We ran LDA on Cd4 S3 Te1 (Cm) and found that its formation enthalpy is -0.6 eV/atom. We ran r²SCAN on Ag1 Al10 Cu2 Pt3 (Amm2) and found that its formation enthalpy is -0.4 eV/atom. We ran SevenNet-0+D3(BJ) (machine-learned potential) on Bi1 O4 Y1 (P2/c) and found that its formation enthalpy is -2.1 eV/atom. We ran MS-B86bl on Ge1 Si4 (I4_1/amd) (remark: doubtful: it includes the strain energy of another functional's geometry) and found that its formation enthalpy is 0.0 eV/atom. When Sc2Se3 (P-3m1) is calculated with SCAN+rVV10, the formation enthalpy is -1.9 eV/atom. We ran MACE-MPA-0 (machine-learned potential) on As1 Hf4 Ni2 P1 (P-1) and found that its formation enthalpy is -0.9 eV/atom. When Al3 B3 N3 P1 Sb2 (P31m) is calculated with r²SCAN, the formation enthalpy is -0.5 eV/atom. We ran rVV10 on HfMoSn2Se8 (C2/m) (remark: not the ground state) and found that its formation enthalpy is -0.5 eV/atom. When Lu1 O4 W1 (P2/c) is calculated with HSE06 (remark: doubtful: it includes the strain energy of another functional's geometry), the formation enthalpy is -2.7 eV/atom. We ran mBEEF on Al4 In3 N8 Ti1 (P3m1) (remark: doubtful: it includes the strain energy of another functional's geometry) and found that its formation enthalpy is -0.9 eV/atom. We ran r²SCAN on As3 K4 P1 Rb8 (Imm2) and found that its formation enthalpy is -0.4 eV/atom. We ran vdW-DF on Al1 In2 (Fddd) (remark: doubtful: it includes the strain energy of another functional's geometry) and found that its formation enthalpy is 0.1 eV/atom. When O7 Se1 Si1 Sn3 (C2) is calculated with r²SCAN, the formation enthalpy is -1.5 eV/atom. When Al8 As8 Ga1 In1 Sb2 (Pm) is calculated with GGA-PBEsol, the formation enthalpy is -0.3 eV/atom. We ran TM on Ni12 Sb3 Zn1 (P4/mmm) (remark: doubtful: it includes the strain energy of another functional's geometry) and found that its formation enthalpy is -0.2 eV/atom. We ran PET-MAD-S 1.6 (machine-learned potential) on Ga2 Hf1 Si4 Ti3 (Cm) and found that its formation enthalpy is -0.5 eV/atom.